Crystal  Space group  Method  Volume [A^3/atom]
Sc2HfN3  P-3m1  r²SCAN  11.4